Calculated properties

α-cristobalite SiO₂(101) slab carrying 4.9 NH₂ per nm² of surface, Br atom (no bond to the surface; accepting 2 H bonds from N) of reacted HBr (split into Br (with no bond to the surface) and H (on N)), coverage 0.61 per nm² by r2SCAN ΔSCF on r2SCAN+rVV10 geometries (remark: its lab check passed, but had no case like this; one of several forms of this termination; the surface is metastable, as it has a lower form; other products may be lower) => Br 3d5/2 binding energy (referenced to the vacuum level of the adsorbate-free surface, calibrated to one measured line) 71.44 eV
(0001)-oriented hexagonal La₂O₃ with a hydroxylated surface carrying 10.0 OH sites per nm², Br atom (bonded to 2 La of the surface; accepting 2 H bonds from O) of reacted HBr (split into Br (on La) and H (on O)), coverage 0.83 per nm² by HSE06 ΔSCF on r2SCAN+rVV10 geometries (remark: its lab check passed, but had no case like this; one of several forms of this termination; the surface is metastable, as it has a lower form; other products may be lower; a little less sure, as it converged slowly) => Br 3d5/2 binding energy (referenced to the vacuum level of the adsorbate-free surface, calibrated to one measured line) 72.13 eV
bare CoSi2(111), ending in a Si-Co-Si trilayer, Br atom (bonded to Ti; one of 2 alike) of intact adsorbed TiBr4, coverage 0.91 per nm² by r2SCAN ΔSCF on r2SCAN+rVV10 geometries (remark: its lab check passed, but had no case like this; partly dissociated, with a bond stretched by over 18%; at best metastable, as a reacted form is lower) => E_B(Br 3d5/2) (E_F = 0, calibrated to one experimental line) 68.55 eV